Computed values

DFT-PBEsol gives the (11-20) surface of SrUO4 [R-3m] (3.9 Å film) an electron affinity χ of 2.74 eV.